cubic indium tin phosphide (InSnP) (F-43m) by DFT (LDA) => elastic stiffness constant C11 44.20 GPa, elastic stiffness constant C12 56.24 GPa, elastic stiffness constant C44 -28.46 GPa
trigonal scandium aluminum fluoride (ScAl2F9) (P-3m1) by SevenNet-l3i5 (machine-learned potential) => B0 110 GPa
Ca3Hf2O7 (I4/mmm) by MGGAC => mh* (harmonic average over directions) 1.402 mₑ
rhombohedral indium arsenide (In3As2) (R-3m) by PET-OMat-S (machine-learned potential) (remark: without LO-TO splitting) => highest phonon wavenumber at q = 0 (without LO–TO splitting) 119 cm-1
cubic TaMnCoAl intermetallic (F-43m), at 1.5 GPa by DFT-PBEsol (remark: without LO-TO splitting) => highest phonon wavenumber at q = 0 (without LO–TO splitting) 342 cm-1
monoclinic strontium tin selenide (SrSnSe2) (Cm) by Hartree-Fock => calculated band-gap energy 5.20 eV
tetragonal lead aluminum niobium oxide (Pb2AlNbO6) (I4/m) by DFT-HSE06 (remark: without LO-TO splitting) => highest phonon wavenumber at q = 0 (without LO–TO splitting) 829 cm-1
trigonal In2Ga2As3Sb (P3m1), -1% equibiaxial strain in (0001) by DFT-r2SCAN (remark: without LO-TO splitting) => highest phonon wavenumber at q = 0 (without LO–TO splitting) 252 cm-1
hexagonal sodium lithium oxide (NaLiO2) (P-6m2) by BEEF-vdW => mh* (harmonic average over directions) 2.539 mₑ
hexagonal potassium zirconium hydride (K2ZrH6) (P-62m) by DFT-r2SCAN => lowest zone-centre optic mode frequency (negative when imaginary) 85.04 cm-1, ε∞ (isotropic average) 3.599, static refractive index n(0) averaged over directions 1.897, birefringence n∥ − n⊥ relative to the optic axis 0.210
AuBeAs (P63mc) by DFT-HSE06 => density of states N(E) averaged over approximately EF ± 0.2 eV 0.060 states/eV per atom
tetragonal Ta2WMo3 intermetallic (P4/mmm) by r2SCAN-L => ΔHf -0.15 eV atom⁻¹